## Li2ZnRhF8 (Cmmm)
HSE06 results
theoretical band gap: 2.17 eV

## Pd3As2S8 (P-3m1)
r2SCAN+rVV10 results
theoretical band gap: 1.29 eV

## Cs6HgBr5 (C2/m)
HSE06 results
theoretical band gap: 0.65 eV

## C3H9Cl4SSb (#15)
HSE06 results
theoretical band gap: 3.79 eV

## Y3SbO7 (#63)
GW (G0W0 from r2SCAN) results
theoretical band gap: 5.51 eV

## Rh3B (#44)
HSE06 results
theoretical band gap: 0.00 eV

## C10H10O12Zn2 (#14)
HSE06 results
theoretical band gap: 4.26 eV

## CoCu4Br6F (#8)
HSE06 results
theoretical band gap: 0.00 eV

## Pd2NiAs2 (#72)
HSE06 results
theoretical band gap: 0.00 eV

## ZrLaTe3 (#12)
HSE06 results
theoretical band gap: 0.00 eV

## Cu4Ca3Ba2TlO11 (#25)
HSE06 results
theoretical band gap: 0.00 eV

## Zn3Au4Mn2 (#12)
r²SCAN results
theoretical band gap: 0.00 eV

## Na2TiO6H6 (#148)
HSE06 results
theoretical band gap: 5.23 eV

## AuZr4S8 (F-43m)
r²SCAN results
theoretical band gap: 0.00 eV

## cubic NiLaO3
HSE06 results
theoretical band gap: 0.00 eV
measured: NiLaO3 (phase not stated): band gap = 0 eV (metallic, no gap)

## Cs4HI2Br (#10)
HSE06 results
theoretical band gap: 4.17 eV